{"compound": "an isolated pair of neutral C and As atoms", "system": "lowest electronic state found, relative to the separate atoms", "method": "scalar-relativistic Hartree-Fock", "remark": "not checked against measurements", "interatomic potential at 0.4 Å [eV]": 818.1, "interatomic potential at 0.45 Å [eV]": 581.4, "interatomic potential at 0.5 Å [eV]": 421.9, "interatomic potential at 0.6 Å [eV]": 237.0, "interatomic potential at 0.7 Å [eV]": 143.0, "interatomic potential at 0.8 Å [eV]": 89.85}
{"compound": "gaseous ClF3", "method": "PBE0-D3(BJ)", "r_min(Cl–F), centre to ligand [Å]": 1.595, "max. Cl-F bond length (central atom to ligand) [Å]": 1.694, "central Cl atomic charge from intrinsic atomic orbitals [e]": 1.31, "q(Cl) of the central atom from Bader analysis [e]": 1.36}
{"compound": "tetragonal Nb4N3", "system": "r2SCAN structure", "method": "r2SCAN + spin-orbit coupling", "ballistic-limit conductance per cross-sectional area, current crossing the (001) plane [×10¹⁵ S/m²]": 0.554, "ballistic-limit conductance per cross-sectional area, current crossing the (100) plane [×10¹⁵ S/m²]": 0.749, "ballistic-limit conductance per cross-sectional area, current crossing the (110) plane [×10¹⁵ S/m²]": 0.710, "ballistic-limit conductance per cross-sectional area, current crossing the (101) plane [×10¹⁵ S/m²]": 0.746, "ballistic-limit conductance per cross-sectional area, current crossing the (111) plane [×10¹⁵ S/m²]": 0.722}
{"compound": "(0001) surface of 4H-SiC with H adsorbed on the remaining sites", "system": "reaction CH3* + H* → CH4(g) (recombinative desorption) at two neighbouring top atoms (Si-CH3 and Si-H), 0.98 nm² cell", "method": "RPBE//r2SCAN+rVV10", "remark": "not checked against measurements", "reaction energy ΔE with the products at infinite separation [eV]": 2.34, "reaction energy (to the adsorbed products, before desorption) [eV]": 2.92}
{"compound": "wurtzite AlN with Zn on 16.7% of the cation sites and Zr on 16.7% of the cation sites", "system": "stress-free, one quasi-random Al32Zn8Zr8N48 cell, single domain", "method": "hybrid DFT (HSE06)", "remark": "not checked against measurements", "piezoelectric coefficient e33 [C/m2]": 2.10, "piezoelectric coefficient e31 [C/m2]": -0.66, "piezoelectric coefficient e15 [C/m2]": -0.31, "e31,f [C/m2]": -1.65}
{"compound": "the gas-phase dissociative electron attachment e⁻ + Si(vinyl)F → SiF + C2H3⁻", "method": "ωB97M-V//ωB97X-D3(BJ)", "remark": "not checked against measurements", "thermodynamic threshold energy at 0 K [eV]": 3.02}
{"compound": "wurtzite AlN", "space_group": "P63mc", "system": "vacant Al site next to substitutional Y on the Al site (Vac_Al–Y_Al), net spin 1 μB at charge -2 and 0 μB at charge -3, in a metastable form at charge -2", "method": "DD-r2SCAN", "remark": "such barriers missed their lab check, and real ones can be far lower", "classical e⁻ capture barrier (CCD curve crossing, q_initial = -2) [eV]": 2.09, "Marcus barrier height for electron trapping at the defect with charge -2 [eV]": 1.80, "nonradiative hole capture barrier in the Marcus approximation, charge state -3 before capture [eV]": 1.48}
{"compound": "wurtzite Al0.75Sc0.25N with 8.33% Y on the cation sublattice", "system": "(0001) film at -2% biaxial strain, one quasi-random Al32Sc12Y4N48 cell, lowest unconstrained path found for polarization reversal in 48 formula units", "method": "DFT-LDA", "remark": "not checked against measurements", "polarisation switching barrier [meV per formula unit]": 71.3}
{"compound": "AsH3/a-Si3N4 (4.3 NH2 nm⁻², 4.3 NH nm⁻²)", "system": "coverage 0.86 per nm², intact", "method": "r2SCAN+rVV10", "remark": "not checked against measurements; one small patch, and a learned potential made the glass; the surface is metastable, as it has a lower form", "E_slab+ads − E_slab − E_ads,free [eV]": -0.36}
{"compound": "Cl/Si(001)-(2×1)", "system": "reaction GeH4(g) + Cl* → GeH3* + HCl(g) (exchange with a surface group; the two bonds swap partners) at a surface Ge atom next to Si, 2.36 nm² cell", "method": "HSE06-D3(BJ)//r2SCAN+rVV10", "remark": "not checked against measurements", "adsorption energy of the reactant before it reacts (negative values mean binding) [eV]": -0.19, "energy of the separated products relative to the separated reactants [eV]": -0.04, "reaction energy excluding product desorption (separated reactants to adsorbed products) [eV]": 0.09}
{"compound": "α-cristobalite SiO2(101) with 4.9 single silanols per nm²", "system": "band of the O-H stretch of OH bonded to Si (one mode per cell) at the reacting site after the step O-H* + MoOCl4 → O-MoOCl3* + HCl, 1.6 nm² cell", "method": "r2SCAN+rVV10", "remark": "such values missed their lab check in r2SCAN+rVV10; the product may have lower forms", "harm. freq. [1/cm]": 3810, "band position with Morse anharmonic correction [1/cm]": 3624, "harmonic frequency ω of the deuterated analog (D for H) [1/cm]": 2775}
{"compound": "InGaZnO4 (R3m) with Ti on 11.1% of the In sites (1.4×10²¹ cm⁻³)", "system": "crystal with Ga and Zn in separate layers, periodic array of neutral dopants, at the undoped r2SCAN lattice, no spin-orbit coupling", "method": "HSE06 on r2SCAN geometries", "remark": "not checked against measurements", "calculated mean energy of the majority-spin Ti d level in the gap (above the valence band edge) [eV]": 2.93, "calculated bottom of the majority-spin Ti d level in the gap (above the valence band edge) [eV]": 2.92, "calculated top of the majority-spin Ti d level in the gap (above the valence band edge) [eV]": 2.94, "filling of the majority-spin Ti d level in the gap [%]": 100, "share on Ti of the majority-spin Ti d level in the gap [%]": 87}
{"compound": "BuSH adsorbed on bare Rh(111)", "system": "coverage 1.01 per nm², intact", "method": "rev-vdW-DF2", "remark": "the same calculation in r2SCAN+rVV10 missed its lab check; at best metastable, as a reacted form is lower in r2SCAN+rVV10", "E_slab+ads − E_slab − E_ads,free [eV]": -1.69}
{"compound": "an O dangling bond (backed by one Si) near the interface of SiO2 on Si(110)", "system": "5.8 Å into the amorphous SiO2 from interface 1", "method": "hybrid DFT (HSE06)", "remark": "one site in one model", "net spin moment, q = -1 [Bohr magnetons]": 0.00, "closest-neighbor bond length of the O atom, to Si, charge state -1 [Å]": 1.585, "intrinsic atomic orbital (IAO) partial charge of O in charge state -1 [e]": -0.94}
{"compound": "gas-phase dissociative ionization e⁻ + TiCpMe2 → TiCpMe⁺ + CH3 + 2 e⁻", "method": "ωB97M-V//ωB97X-D3(BJ)", "remark": "not checked against measurements", "thermodynamic threshold energy at 0 K [eV]": 8.70}
{"compound": "*CHCCHCHCHO → *CHCCHCHCO + *H over Mo(110)", "method": "harmonic transition-state theory on r2SCAN+rVV10//rev-vdW-DF2", "remark": "the same calculation in rev-vdW-DF2 missed its lab check on barriers", "log10 of the forward rate constant in s⁻¹ at 200 °C": 11.3, "log10 of the forward rate constant in s⁻¹ at 300 °C": 11.6, "log10 of the forward rate constant in s⁻¹ at 400 °C": 11.9, "log10 of the reverse rate constant in s⁻¹ at 300 °C, per site at unit coverages": 4.8, "reactive sticking coefficient at 300 °C (log10)": 0.0}
{"compound": "reaction Mo((CH3)3CN)2(CH3NCH2)(N(CH3)2)* → Mo((CH3)3CN)2(N(CH3)2)* + CH3NCH2* on Mo/N-terminated β-Mo2N(001)", "method": "rev-vdW-DF2", "remark": "this method missed its lab check; the program warned about an electronic state; no saddle, and the path may rise further", "maximum energy along the proposed reaction path, relative to the adsorbed reactant [eV]": 0.16}
{"compound": "neutral B atom interacting with a neutral K atom in vacuum", "system": "lowest electronic state found, relative to the separate atoms", "method": "scalar-relativistic LDA", "remark": "not checked against measurements", "interatomic potential at 2.2 Å [eV]": -0.869}
{"compound": "bare GaAs(110)", "system": "C atom (bonded to 3 H and O) of intact adsorbed MeOH, coverage 0.74 per nm²", "method": "r2SCAN ΔSCF on r2SCAN+rVV10 geometries", "remark": "not checked against measurements; less sure, as electrons probably drifted into a level that the hole pulls down", "C 1s BE shift referenced to C with 3 H and one O as bonded neighbours in methanol vapour [eV]": -0.53, "final-state (screening) part of the C 1s shift (relative to C bonded to 3 H and O in gaseous MeOH) [eV]": -1.94}
{"compound": "non-crystalline In–Ga–Zn oxide with [In]:[Ga]:[Zn] = 1:3:6", "system": "Zn atom (bonded to 4 O; 2.36 Å from the defect) at interstitial H (charge +1; as a hydroxyl; nearest metals Zn at 2.4 Å, Ga at 2.4 Å, Ga at 2.5 Å, Ga at 2.5 Å and Zn at 2.6 Å)", "method": "DFT (r2SCAN)", "remark": "such values missed their lab check; a learned potential made the glass; includes a lasting rearrangement of the glass", "C_Q (e²qQ/h) of ⁶⁷Zn [MHz]": 18.5, "electric field gradient asymmetry parameter": 0.39}
{"compound": "a free-standing (010) film of 6 cation layers cut from monoclinic (P21/c) Hf0.5Zr0.5O2", "system": "Hf and Zr in alternate planes, with 2 × (O replaced by 2 F) on each face per 27 Å² cell", "method": "r2SCAN on r2SCAN+rVV10 geometries", "remark": "not checked against measurements", "specific surface energy (mean of both faces, relative to the crystal and free HF and H2O at 0 K) [J/m2]": -1.21, "energy with respect to the bulk monoclinic (P21/c) phase and isolated HF and H2O molecules at 0 K [meV per cation]": -333.8, "reaction energy relative to the bare film per O replaced by 2 F, consuming HF and releasing H2O (negative if favorable) [eV]": -2.216, "magnitude of the vacuum potential step across the slab [eV]": 0.01}
{"compound": "intermediate in the aqueous cleavage of the Si-Si bond of Si(OH)2-Si on an edge of a ten-atom cage cut from silicon and capped with H, as on a (100) face (a cluster model of silicon) by water", "system": "3 further explicit waters, in pure water, direct path with no adduct; at this point: with the bond broken and a new group on the center", "method": "B3LYP-D4/C-PCM", "Si–Si_LG distance (LG: leaving group) [Å]": 4.178}
{"compound": "amorphous Al2O3 surface with an OH density of 7.2 nm⁻²", "system": "reaction Mo(MeCp)(CO)2(NO) → Mo(MeCp)(CO)(NO)* + CO (Mo(MeCp)(CO)2(NO) = dicarbonyl(methylcyclopentadienyl)(nitrosyl)molybdenum) at a full inhibitor layer of (dimethylamino)trimethylsilane (bound by SiMe3(NMe2) + H* → SiC3H9* + C2H7N; 2.7 per nm²), 1.11 nm² cell, gas at 10 Pa", "method": "transition-state theory on ωB97M-V//r2SCAN+rVV10", "remark": "not checked against measurements; an unconfirmed saddle; one patch of a glass that a learned potential made; the slab has a lower form; with estimated vibrations", "decadic logarithm of the rate coefficient in s⁻¹ for reaction out of the adsorbed state at 250 °C": -8.5}
{"compound": "wurtzite-structure AlN containing 8.33 at.% calcium and 8.33 at.% hafnium relative to total cations", "system": "stress-free, one quasi-random Al40Ca4Hf4N48 cell, uniform polarization reversal through the layered hexagonal structure", "method": "DFT (PBEsol)", "remark": "not checked against measurements", "polarisation switching barrier [meV per formula unit]": 151.7, "relative energy of the reversed state (initial state = 0, dopants not redistributed) [meV per formula unit]": 14.8, "spontaneous polarization Ps (half the switched charge along c) [μC cm⁻²]": 121.3}
{"compound": "NH3-promoted aqueous hydrolysis of Si(OH)3-F at the Si-F bond", "system": "3 further explicit waters, etchant at 1 mol/L, associative path", "method": "PBE0-D3(BJ)/SMD//B3LYP-D4", "remark": "this method missed its lab check; the change with temperature is unreliable", "base-10 logarithm of the per-bond Eyring rate in s⁻¹ at 80 °C and an etchant concentration of 1 mol L⁻¹": 5.5}
{"compound": "layer of O adatoms on C54-TiSi2(131) with Si/Ti termination (lattice constants a < b < c)", "system": "1.11 nm² cell", "method": "r2SCAN+rVV10//rev-vdW-DF2", "remark": "not checked against measurements; the surface itself rearranges; at best metastable in rev-vdW-DF2; may be far too high, as forms that rebuild the surface were set aside", "integral formation energy per adsorbate at 16.3 nm⁻², referred to gaseous O2 [eV]": -4.02}
{"compound": "reaction PbS2(g) → PbS(g) + S(g)", "method": "ωB97M-V//ωB97X-D3(BJ)", "remark": "not checked against measurements", "bond strength (BDE, 0 K) [eV]": 1.81}
{"compound": "the reaction H2* → 2 H* on Ir(111) precovered with 2.5 (MeCp) per nm²", "system": "1.61 nm² cell", "method": "RPBE//rev-vdW-DF2", "remark": "the saddle is mainly another motion than the bond's breaking", "transition-state energy relative to the adsorbed reactant [eV]": 0.61, "activation energy of the reverse reaction from the separately adsorbed products [eV]": 1.05, "ETS relative to the gas-phase reactant [eV]": 0.64}
{"compound": "the Σ57 (227)[1-10] symmetric tilt grain boundary in fcc Al", "method": "RPBE", "remark": "the same calculation in r2SCAN missed its lab check", "EGB [J/m2]": 0.349}
{"compound": "non-crystalline InGaZnO4", "system": "reaction Zn-O + H2O → Zn-OH + H-O of one molecule with one Zn-O bond, at one 1.99 Å bond picked for a low product, with the attacked Zn bonded to 4 O, and the leaving O to 1 Ga, 1 Zn and 1 In at angles of 100° and 116° to the bond", "method": "r2SCAN+rVV10", "remark": "this method missed its lab check on reaction energies; a learned potential made the glass; other bonds change too; the search is unsure in glasses with a metal; the molecule falls apart with no barrier; includes a lasting rearrangement of the glass", "overall reaction energy from the free gas molecule and guest-free glass to the product (negative if downhill) [eV]": -0.66}
{"compound": "gaseous MoCl4", "system": "name: molybdenum tetrachloride", "method": "ωB97M-V//ωB97X-D3(BJ)", "remark": "not checked against measurements", "vertical ionisation energy (VIE) [eV]": 9.15, "IE_ad [eV]": 8.97, "vertical electron affinity [eV]": 2.05, "adiabatic electron affinity EA_ad [eV]": 2.92, "anion vertical detachment energy [eV]": 3.54}
{"compound": "reaction SiH2(AsH3)(g) → SiH(AsH3)(g) + H(g)", "method": "ωB97M-V//ωB97X-D3(BJ)", "remark": "not checked against measurements", "bond strength (BDE, 0 K) [eV]": 3.26}